DFT results

Crystal & Symmetry & Case & Method & Minimum N-Mo distance [Å] & Minimum N-C distance [Å] & off-centre distance of nitrogen from the closest ideal carbon site (vacated) [Å] \\
\hline
Mo$_{2}$C (dimolybdenum carbide) & Pbcn, #60 & interstitial N, lowest-energy site, N kicks out C and occupies its site, N coordinated by 6 Mo and 1 C, host C displaced off-lattice & r²SCAN & 2.05 & 2.56 & 0.20 \\